Q: What does CAM-B3LYP give for Al3In2As2Sb3 (Cm) (remark: doubtful: it includes the strain energy of another functional's geometry)?
A: The excess enthalpy over a mechanical mixture of Cm In5As2Sb3 and Cm Al5As2Sb3 is 22.84 meV per atom.

Q: What does LDA give for Al4InAs2Sb3 (Cm, no. 8) (remark: doubtful: it includes the strain energy of another functional's geometry)?
A: The excess enthalpy over a mechanical mixture of Cm In5As2Sb3 and Cm Al5As2Sb3 is 5.993 meV per atom.